DFT results

Sr2TiSnO6 (space group I4/m) (+2.4% (001) biaxial strain) was studied in MACE-MPA-0 (machine-learned potential), where its energy relative to the unstrained cell equals 11.96 meV/atom and its mean in-plane stress, positive in tension equals 5.963 GPa.

Within GGA-PBE, CuCo2AlO4 (space group C2/m) is found to have a shortest distance from Cu to its first shell of neighbours of 1.914 Å and a longest distance from Cu to its first shell of neighbours of 1.914 Å.

Within GGA-PBE, W5Co2MnNi2 (space group P4/mmm) (remark: doubtful: it includes the strain energy of another functional's geometry) is found to have a formation energy of 0.23 eV per atom.

Within GGA-PBEsol, ThCr2Si2-type LaCo2P2 (space group I4/mmm) (ferromagnetic (001) planes stacked antiferromagnetically) is found to have a volume of 15.5 Å³ per atom.